{"formula": "monoclinic Ti2PdNiSi4", "sg": "#6", "xc": "PBEsol", "V/N [Å³ per atom]": 13.8}
{"formula": "tetragonal Ru2PtNi", "sg": "#123", "case": "at the lattice parameters of Fe2PtNi", "xc": "LDA", "density of states within about 0.2 eV of the Fermi energy [states/eV per atom]": 1.425, "average band velocity magnitude at EF [10⁵ m/s]": 3.419, "largest on-site spin moment [Bohr magnetons]": 0.000}
{"formula": "orthorhombic TiTaAl2", "sg": "#38", "xc": "PET-MAD-S 1.6 (machine-learned potential)", "ΔHf [eV per atom]": -0.37}
{"formula": "cubic SrSi2", "sg": "#213", "xc": "r2SCAN", "remark": "without LO-TO splitting", "top zone-centre optical mode [cm^-1]": 410}